a-InGaZnO₄ cooled at a rate of 3 × 10¹² K/s, Ga atom (bonded to 4 O; to 5 O without the defect; 3.43 Å from the defect) at an O vacancy holding one H (charge +1; as H on metal; the missing O was bonded to 1 In, 1 Ga and 1 Zn; nearest metals In at 1.7 Å, Ga at 2.1 Å, Zn at 2.2 Å, Zn at 2.8 Å and Ga at 3.0 Å) / r2SCAN (remark: not checked against measurements; a learned potential made the glass; without the cell's charged background, about 0.2 eV higher per unit of positive charge; with the core hole its sign may differ) / initial-state Ga 1s binding-energy shift (relative to its element's mean in the defect-free film): 0.21 eV / initial-state Ga 1s binding-energy shift (relative to the same atom without the defect): 0.14 eV
otherwise H-saturated Si(110) surface, band of the Si-H stretch of SiH bonded to three Si (one mode per cell) at the reacting site after the step GeH3* → GeH* + H2(g) (at two bonded surface atoms (Si-GeH3 and Si-H)), lateral cell size 1.3 nm² / rev-vdW-DF2 (remark: the product may have lower forms) / harmonic wavenumber: 2109 cm-1
β-silicon carbide, palladium-for-carbon substitution, +2 charge state, 1 × 10²⁰ defects per cm³, excluding phonon scattering by free carriers / HSE06 (partly with r2SCAN force constants) + T-matrix and Boltzmann transport (remark: the same calculation in r2SCAN missed its lab check on dopants that give free carriers; the defect's scattering is probably a little low; from a small supercell, whose images affect the defect strongly) / mean phonon-defect scattering rate from the force-constant change alone (2 THz): 0.32 ns⁻¹ / mean phonon-defect scattering rate from the force-constant change alone (3 THz): 4.3 ns⁻¹ / mean phonon-defect scattering rate from the force-constant change alone (4 THz): 420 ns⁻¹ / mean phonon-defect scattering rate from the force-constant change alone (6 THz): 29 ns⁻¹ / mean phonon-defect scattering rate from the force-constant change alone (8 THz): 92 ns⁻¹ / mean phonon-defect scattering rate from the force-constant change alone (12 THz): 100 ns⁻¹
the gas-phase dissociative electron attachment e⁻ + HfF4(OH2) → HfF4⁻ + H2O / ωB97M-V//ωB97X-D3(BJ) (remark: not checked against measurements) / thermochemical threshold energy at 0 K: 0.37 eV
amorphous HfO₂ surface with an F coverage of 6.7 nm⁻², reaction HfH3* + F* → Hf vacancy + HfH3F(g) at a top Hf atom (originally bonded to 5 F and 1 O), lateral cell area of 1.19 nm² / RPBE//r2SCAN+rVV10 (remark: not checked against measurements; one patch of a glass that a learned potential made; the surface is metastable, as it has a lower form) / desorption energy of the etch product: 2.71 eV
free pair of neutral boron and tin atoms, lowest-lying state found, classical elastic scattering, repulsive part of the interaction, vs. relative kinetic energy / scalar-relativistic CCSD(T) (remark: not checked against measurements) / momentum-transfer cross section (at 100 eV): 2.63 Å² / momentum-transfer cross section (at 300 eV): 1.47 Å² / momentum-transfer cross section (at 1000 eV): 0.684 Å² / momentum-transfer cross section (at 3000 eV): 0.289 Å²
Cl-adsorbed NiSi(010) (7.1 atoms/nm² on the bare surface, Pnma setting with b shortest), lateral cell area of 1.13 nm² / r2SCAN+rVV10 (remark: a rebuilt layer, which a real surface needn't reach; the starting surface has a lower form) / number of broken back bonds in the cell: 11
reaction BBB* → B2* + B* on CsCl-type RuSi(110) / non-spin-polarized r2SCAN+rVV10//rev-vdW-DF2 (remark: the same calculation in rev-vdW-DF2 missed its lab check; these minima needn't be the lowest) / forward barrier from the local minimum just before the transition state: 0.241 eV / reverse barrier from the local minimum just after the transition state: 0.347 eV
HfSiO4 (space group I41/amd), Ta on Hf's site / DD-RSH-CAM (remark: this method missed its lab check on levels) / zero phonon line (hole capture at charge 0): 5.62 eV / relaxation energy (hole capture at charge 0): 0.98 eV / mean phonon energy (hole capture at charge 0): 98 meV / lower bound on the Huang Rhys factor (hole capture at charge 0): 10.0 / classical barrier to nonradiative capture (hole capture at charge 0): 5.52 eV / emission peak if radiative (hole capture at charge 0): 4.64 eV
Br₂ oxidation of the Si–H bond of the Si model cluster SiH(SiH₃)₂–H in water, microsolvated by 3 additional waters, 1 mol/L etchant, concerted oxidation / LC-ωPBE-D3(BJ)/SMD//B3LYP-D4 (remark: this method missed its lab check; rough, as its top isn't a saddle) / Gibbs energy barrier at 25 °C (largest rise from the reactants or any minimum reached first): 40.8 kJ/mol / log10 of the Eyring rate per bond in s⁻¹ (25 °C, 1 mol/L of etchant): 5.6
Cu2O(100) with 5.6 bridging OH per nm² (a model of copper's native oxide), bis(ethylcyclopentadienyl)ruthenium adsorbed on a full inhibitor layer of bis(dimethylamino)dimethylsilane (bound by SiMe2(NMe2)2 + H* → SiC4H12N* + C2H7N; 1.4 per nm²), less one molecule per cell,, 1.43 nm² cell, gas at 10 Pa / transition-state theory on rev-vdW-DF2//r2SCAN+rVV10 (remark: not checked against measurements; with estimated vibrations) / log10 of the equilibrium fractional coverage by the intact molecule, ignoring reactions (250 °C): -5.1
orthorhombic titanium diphosphide (space group Pnma), r²SCAN geometry, b < a < c setting / r2SCAN / ballistic conductance per area (across the (001) plane): 0.127 ×10¹⁵ S/m² / ballistic conductance per area (across the (100) plane): 0.202 ×10¹⁵ S/m² / ballistic conductance per area (across the (010) plane): 0.215 ×10¹⁵ S/m² / ballistic conductance per area (across the (110) plane): 0.218 ×10¹⁵ S/m² / ballistic conductance per area (across the (101) plane): 0.187 ×10¹⁵ S/m² / ballistic conductance per area (across the (011) plane): 0.205 ×10¹⁵ S/m²
3R-MoS2 (space group R3m), Ru on Mo's site / G₀W₀@r2SCAN + r2SCAN+rVV10 relaxation energies (remark: less sure for a partly filled d or f shell; not converged with the cell's size; not checked against measurements) / transition level above valence band (+1/0): 0.38 eV
an isolated pair of neutral Mn and Bi atoms, lowest electronic state found, head-on collision, by centre-of-mass energy / scalar-relativistic r2SCAN (remark: not checked against measurements) / distance of closest approach (at 1000 eV): 0.662 Å / distance of closest approach (at 3000 eV): 0.480 Å
complexation reaction [Sn(OH)₄(H₂O)₂] + H₄SiO₄ ⇌ [Sn(H₃SiO₄)(OH)₃(H₂O)₂] + H₂O in aqueous medium, ligand, in any protonation state: silicate / ωB97M-V/SMD//B3LYP-D4 with 12 explicit outer waters (remark: not checked against measurements, and ωB97M-V/SMD's mean absolute error on binding constants is 1.8 log units) / log10 of the equilibrium constant at 25 °C: 0.7 / standard Gibbs energy of reaction at 25 °C: -4.1 kJ/mol
cubic platinum (space group Fm3̄m), W_Pt at the (111) CTB / r2SCAN / Bader charge of W (on the site nearest the fault plane): 1.52 e / distance from W to its nearest atom (on the site nearest the fault plane): 2.733 Å / Bader charge of W (far from the fault): 1.53 e / distance from W to its nearest atom (far from the fault): 2.73 Å / relaxation volume (far from the fault): -0.1 Å³